Computed values

At the the study of a defect in DD-RSH-CAM (with r2SCAN's lattice and size correction) level, a hydrogen interstitial in tristrontium silicate (Sr3SiO5) [P4/ncc] shows an EC − ED (DD-RSH-CAM) of 2.09 eV, an EA − E_VBM of the defect (DD-RSH-CAM) of 5.29 eV, a distance of the deepest charge transition level from the closer band edge, calculated with DD-RSH-CAM of 2.09 eV and a ΔE_form(H_i, q = +1, EF = E_VBM) from DD-RSH-CAM with a H2(g) reservoir of -3.43 eV. When Ba2PCl (R-3m) is measured, the density is 4.01 g/cm³ (anti-α-NaFeO2 type). At the r2SCAN+rVV10 level, Ba2PCl [R-3m] shows a mass per unit volume of 4.07 g/cm³, an energy above the convex hull of competing phases of -36 meV per atom and a cohesive energy Ec of 4.32 eV atom⁻¹. According to r2SCAN, Ti4Pb2C2O [P-3m1] has an E_f of -1.10 eV atom⁻¹. At the r2SCAN level, a helium interstitial in NaZr8TaC8Sb2 [R-3m] shows an interstitial helium binding energy of -0.99 eV, a volume change on inserting one He atom of 5.3 Å³ and a ΔM_tot of the cell on adding one He atom of 0.00 μB. According to r2SCAN+rVV10, PbHgS2 [R-3m] has a cell volume per atom of 23.2 Å³/atom. At the r2SCAN+U level, a neutral oxygen monovacancy in Sr9Fe5WO21 [Cm] shows a change in net magnetic moment per vacancy of 2 μB. At the r2SCAN level, the (20-25) surface of Nb6Ni16Ge3As4 [R-3m] (no spin) shows a specific surface energy of 1.89 J m-2. According to r2SCAN, La5YO8(NO3)2 [P-1] has a magnetic moment per atom of 0.00 Bohr magnetons per atom. According to r2SCAN, Cr2(TeO3)3(10-10) [P6_3/m] has a specific surface energy of 0.64 J m-2. In experiments on ZnGeP2 (I-42d), the band gap is 2.2 eV. At the HSE06 level, zinc germanium phosphide (ZnGeP2) [I-4] shows a computed Eg of 1.23 eV. According to HSEsol, LiP3H2 [P6_122] has a cell volume per atom of 16.9 Å³/atom. At the r2SCAN level, ZnGaBr3 [P2_1/c] shows a shear modulus G of 5 GPa and a tensile modulus of 13 GPa. At the r2SCAN level, La2Ir2In [P4/mbm] shows a cell volume per atom of 23.8 Å³/atom. At the r2SCAN level, Cu2Mo3Se4 [P-1] shows a magnetic moment per atom of 0.00 Bohr magnetons per atom. According to r2SCAN, Ga12O17 [C2/m] has a mass per unit volume of 5.54 g/cm³, an energy above the convex hull of competing phases of 39 meV per atom and a cohesive energy Ec of 4.84 eV atom⁻¹. At the r2SCAN+rVV10 level, Cs2Ge2SiO7 [Pmn21] shows a mass per unit volume of 4.48 g/cm³, an energy above the convex hull of competing phases of 47 meV per atom and a cohesive energy Ec of 5.09 eV atom⁻¹. At the r2SCAN level, CdGa39N40 [I-4] (remark: the magnetic order is undecided) shows a max. atomic moment of 0.09 μB, a magnetisation μ0M of 0.01 T and an absolute DOS spin polarization at EF of 61 %. At the r2SCAN level, Sr2Cd2P2Se [R-3m] shows a shear modulus G of 35 GPa and a tensile modulus of 86 GPa. At the r2SCAN+U level, Mg10Mn3O16 [C2/m] shows an E_f of -2.66 eV atom⁻¹. According to HSE06, Ta3P [I-42m] has a computed Eg of 0.00 eV. At the PBEsol level, Hf3NbC4 [P6_3/mmc] shows a surface energy for the energetically favored orientation and termination of 2.53 J m-2 and a work function ϕ of the energetically favoured termination of the easiest-to-form crystal face of 3.43 eV. According to r2SCAN+rVV10, the (100) surface of Al3SbP2 [I-4m2] has a specific surface energy of 0.91 J m-2. According to r2SCAN+rVV10, AcHfPS2(101) [Pnma] has a specific surface energy of 0.95 J m-2. At the an optimally tuned hybrid (PBE-based, with a spin-orbit correction) level, Mg3SiTe [P6_3mc] shows a computed Eg^dir − Eg (optimally tuned hybrid) of 0.81 eV. According to r2SCAN, NiAlO2(10-1) [C2/m] (remark: on (10−1), O next to Al, H to Al and O) has a r²SCAN barrier height ΔE‡ for dissociating adsorbed H2O of 0.34 eV and a DFT-r2SCAN transition-state energy for bond cleavage in H2O of -0.46 eV. At the r2SCAN level, Bi12HfO20 [I23] shows an E_f of -1.49 eV atom⁻¹. At the r2SCAN level, Lu16O23 [P1] shows a bulk modulus K of 155 GPa. At the r2SCAN level, BaAgAuGeS4 [C2] shows a mass per unit volume of 5.40 g/cm³ and a cohesive energy Ec of 3.89 eV atom⁻¹. At the HSE06 level, Ba2MgO3 [Immm] shows a computed Eg of 2.82 eV. At the r2SCAN level, SrSi7N10 [Pc] shows a bulk modulus K of 165 GPa. According to r2SCAN+rVV10, KNaMgSnSe4 [C2/c] has a bulk modulus K of 22 GPa. According to HSE06, In12Sn5Te12 [I-43m] has a computed Eg of 1.16 eV.